Calculated properties

1. cubic CdS [#216]: SCAN bulk modulus 62 GPa; vs measured: CdS (P63mc): bulk modulus 59 GPa